Simulation summary

DFT (r2SCAN) predicts that Ir3Rh3Sn2 intermetallic (R-3m) (superlattice with a 2 + 2 repeat) has a formation energy of -0.10 eV per atom.
DFT (r2SCAN) gives Ni2Sn3 (P-3m1) a density of 8.295 g/cm³, a mean distance to the nearest neighbour of 2.633 Å, a lattice constant a of 4.248 Å, a lattice constant c of 6.066 Å and a mean distance from Sn to its 6 nearest neighbours of 2.775 Å.
mTASK gives an atomically thin sheet of scandium selenide Sc2Se3 (bilayer, parallel stacking, Se above subsurface Se) an electron affinity of 4.30 eV.
hybrid DFT (HSE06) gives 3C-SiC a hole mass (harmonic mean over directions) of 0.465 m_e. As measured, it has a hole mass of 0.45 m_e (3C).
DFT-PBEsol gives the zirconium copper phosphide Zr2CuP2 (P6_3/mmc) a formation energy of -1.14 eV per atom.
DFT (LDA) predicts that Hf2Zr2C3S (Cmmm) (superlattice with a 1 + 1 repeat) has a density of states within about 0.4 eV of the Fermi level of 0.274 states/eV per atom.
r2SCAN+rVV10 predicts that ordered ScAs0.5Sb0.5 (R-3m) has a density of states within about 0.4 eV of the Fermi level of 0.171 states/eV per atom.
DFT-PBEsol gives SrYO2I (I4mm) a formation energy of -2.90 eV per atom.
MACE-MPA-0 (machine-learned potential) gives MgIrRuCoC (Pmmm) (superlattice with a 3 + 3 repeat) a volume of 12.5 Å³ per atom.
EAM (force field) gives Mo2CoPt intermetallic (I4/mmm) a shear modulus (Hill average) of 40.75 GPa, a Young's modulus (Hill average) of 113.0 GPa, an elastic constant C11 of 177.9 GPa, an elastic constant C12 of 158.4 GPa, an elastic constant C13 of 158.4 GPa and an elastic constant C33 of 199.1 GPa.
DFT-PBEsol predicts that CuCNSe (P63mc) has a mean electron effective mass of 0.47 electron masses.
DFT-PBEsol predicts that the lanthanum cerium copper silicide LaCeCu2Si2 (P-6m2) (superlattice with a 2 + 2 repeat) has a volume of 19.8 Å³ per atom.
PBEsol+DMFT gives Cu3Ru3Ir2 (P-6m2) (1 + 1 superlattice) a largest lasting moment of a d shell in the paramagnet of 0.234 μB, a largest instantaneous moment of a d shell of 1.597 μB and a mass enhancement of the quasiparticles of 1.164.
DFT (r2SCAN) predicts that PdPtIn3Ga (Cmme) (1 + 1 superlattice) has a formation energy of -0.50 eV per atom.
SCAN gives AlB2-type YB2 a density of states within about 0.4 eV of the Fermi level of 0.295 states/eV per atom.
DFT-PBEsol gives Ag6InSn intermetallic (Cmme) (superlattice with a 2 + 2 repeat) a density of states within about 0.4 eV of the Fermi level of 0.256 states/eV per atom.